Computed values

WRhNi₆ (I4/mmm, #139), (100)-oriented surface, 7.3 Å film by HSE (remark: doubtful) -> vacuum work function 4.60 eV
TiPt7 (I4/mmm), (100) surface, 3.9 Å film by r²SCAN -> vacuum work function 5.42 eV
NbW2Mo (F-43m), (110) surface, 6.7 Å film by r²SCAN+SOC -> vacuum work function 4.72 eV
Ag₅Al (Cmmm, #65), (010)-oriented surface, 18.1 Å film by r²SCAN+D4 -> vacuum work function 4.18 eV
ordered Ba₀.₇₅Ca₀.₂₅ (P6̄m2, #187), (112̄0)-oriented surface, 6.3 Å film by DFT-LDA (remark: doubtful: a label or description may not fit the structure that was computed) -> vacuum work function 2.53 eV
Cr₅Al (P4/mmm, #123), (101)-oriented surface, 8.2 Å film by GGA-PBEsol (remark: doubtful) -> vacuum work function 3.94 eV
diindium selenide (In₂Se), (001)-oriented film, about 9 Å thick, with Li for the outermost In by r²SCAN -> vacuum work function 2.49 eV
Mg8PdAu2 (Immm), (001) surface, 12.5 Å film by HSEsol -> vacuum work function 3.90 eV
Sc5Ag4Zn (P4/mmm), (101) surface, 9.9 Å film by r²SCAN -> vacuum work function 3.53 eV
Co₃AgCu₃ (R3m, #160), (112̄0)-oriented surface, 3.8 Å film by r²SCAN -> vacuum work function 4.31 eV
TaWCo4 (P-3m1), (10-10) surface, 4.0 Å film by r²SCAN (remark: doubtful) -> vacuum work function 4.19 eV
CaMgSb₂ (Pmmn, #59), (100)-oriented surface, 10.9 Å film by r²SCAN -> vacuum work function 4.10 eV